Simulation summary

C2H5* + O* → CH3CH* + OH* step on the (10-15) surface of Ru / RPBE//rev-vdW-DF2 / activation barrier from the separately adsorbed reactants: 1.81 eV
surface reaction HF* + O* → OH* + F* on the Co(0001) surface / RPBE//rev-vdW-DF2 (remark: a lower minimum lies just before the saddle) / activation barrier from the separately adsorbed reactants: 0.11 eV
the reaction cyclo[CCHCH(O)CHCH]* + O* → cyclo[CCCH(O)CHCH]* + OH* on Ir(211) / RPBE//rev-vdW-DF2 / activation barrier from the separately adsorbed reactants: 1.96 eV
CHCHCHCCHC* + O* → CCHCHCCHC* + OH* step on the (111) surface of Rh / rev-vdW-DF2 (remark: this method missed its lab check) / activation barrier from the separately adsorbed reactants: 1.36 eV
reaction SiN(CH3)2* + H* → HN(CH3)2* + Si* on Si-terminated C49-TiSi2(021) (axes a < c < b) / r²SCAN+rVV10//rev-vdW-DF2 (remark: the same calculation in rev-vdW-DF2 missed its lab check; the saddle is only one stage's, and another may be higher; DFT didn't follow the whole path) / activation barrier from the separately adsorbed reactants: 1.47 eV
elementary step *Al(CH3)3Cl + *MoO2Cl → *Al(CH3)2Cl + *MoO2(CH3)Cl on the Mo(110) surface / rev-vdW-DF2 (remark: this method missed its lab check; a pose with a barely broken bond is lower; a lower minimum lies just before the saddle; only an estimate, as no saddle converged; further bonds break past the saddle) / activation barrier from the separately adsorbed reactants: 0.23 eV
reaction Si2H6* + Cl* → SiH3SiH2* + HCl* on Si-terminated tetragonal MoSi2(112) / rev-vdW-DF2 (remark: this method missed its lab check) / activation barrier from the separately adsorbed reactants: 1.41 eV
TaF5* + Si* -> TaF4* + SiF* step on the Si-terminated TaSi2(10-12) slab / rev-vdW-DF2 (remark: this method missed its lab check) / activation barrier from the separately adsorbed reactants: 0.65 eV
surface reaction TaF2(ads) + H(ads) → TaF(ads) + HF(ads) on N-terminated ε-TaN(10-11) / rev-vdW-DF2 (remark: this method missed its lab check; freeing the products takes more than this barrier; only an estimate, as no saddle converged; a reactant or product has no intact minimum) / activation barrier from the separately adsorbed reactants: 2.81 eV
the reaction Mo((CH3)3CN)2(N(CH3)2)2* + H* → Mo((CH3)3CN)2(N(CH3)2)* + HN(CH3)2* on Mo/N-terminated β-Mo2N(001) / r²SCAN+rVV10//rev-vdW-DF2 (remark: the same calculation in rev-vdW-DF2 missed its lab check; the program warned about an electronic state; the saddle is only one stage's, and another may be higher; DFT didn't follow the whole path) / activation barrier from the separately adsorbed reactants: 1.79 eV
the reaction RuCl2* + H* → RuCl* + HCl* on Al-terminated RuAl(100) / rev-vdW-DF2 (remark: this method missed its lab check; only an estimate, as no saddle converged) / activation barrier from the separately adsorbed reactants: 1.53 eV
step W(OH)* + H* ⟶ H2O* + W* on the W(110) slab / r²SCAN+rVV10//rev-vdW-DF2 (remark: the same calculation in rev-vdW-DF2 missed its lab check; the saddle is only one stage's, and another may be higher; DFT didn't follow the whole path) / activation barrier from the separately adsorbed reactants: 2.18 eV
CHCHCHCHCCHC* + O* → CCHCHCHCCHC* + OH* step on the (111) surface of Ni / RPBE//rev-vdW-DF2 / activation barrier from the separately adsorbed reactants: 1.22 eV
reaction Ti(NH2)Br3* + H* → Ti(NH2)Br2* + HBr* on the N/Ti-terminated TiN(100) surface / RPBE//rev-vdW-DF2 (remark: freeing the products takes more than this barrier; only an estimate, as no saddle converged; a reactant or product has no intact minimum) / activation barrier from the separately adsorbed reactants: 1.92 eV
the reaction Al(CH3)3I* + TaI4* → Al(CH3)2I* + Ta(CH3)I4* on Al-terminated Al3Ta(110) / optB88-vdW//rev-vdW-DF2 (remark: the same calculation in rev-vdW-DF2 missed its lab check; only an estimate, as no saddle converged; further bonds break past the saddle) / activation barrier from the separately adsorbed reactants: 1.28 eV
surface reaction AlBr(ads) + H(ads) → Al(ads) + HBr(ads) on Al/Sc-terminated Al3Sc(111) / r²SCAN+rVV10//rev-vdW-DF2 (remark: the same calculation in rev-vdW-DF2 missed its lab check; only an estimate, as no saddle converged; the top lies below the separated reactants or products) / activation barrier from the separately adsorbed reactants: 1.84 eV